Computed values

Fe2MnGa (Fm-3m); r2SCAN+rVV10; E_form -0.07 eV per atom
tetragonal barium carbide; RPBE; E_form 0.02 eV per atom [measured: formation enthalpy = -74.9 kJ/mol (298.15 K)]